Within rev-vdW-DF2//r²SCAN+rVV10, amorphous HfO2 with an initial OH density of 6.7 × 10¹⁴ cm⁻², after adsorbing 1.7 × 10¹⁴ HF cm⁻² (A = 1.20 nm² per surface cell) (remark: a rebuilt layer, which a real surface needn't reach; one patch of a glass that a learned potential made) is found to have a shift of the vacuum level from the unmodified surface (against the potential deep in the slab) of 0.32 eV. (111)-oriented bixbyite-phase In2O3 with HCl adsorbed on its previously bare surface at an areal density of 0.6 nm⁻² (A = 1.78 nm² per surface cell) was studied in RPBE//r²SCAN+rVV10, where its shift of the vacuum level from the unmodified surface (against the potential deep in the slab) equals -0.01 eV. Within rev-vdW-DF2//r²SCAN+rVV10, GaN(0001) after 5.7 HCl per nm² adsorb on a surface having three Ga–OH and one Ga–H2O per four top-layer Ga atoms (A = 1.05 nm² per surface cell) (remark: a rebuilt layer, which a real surface needn't reach; the polar slab has an unscreened field; the starting surface has a lower form) is found to have a shift of the vacuum level from the unmodified surface (against the potential deep in the slab) of 0.67 eV. Within rev-vdW-DF2//r²SCAN+rVV10, H-terminated Ge(111) (one H per top Ge atom) with 4.8 H per nm² replaced by I (A = 1.25 nm² per surface cell) (remark: r2SCAN+rVV10 missed its lab check on level shifts) is found to have a shift of the vacuum level from the unmodified surface (against the potential deep in the slab) of 0.67 eV.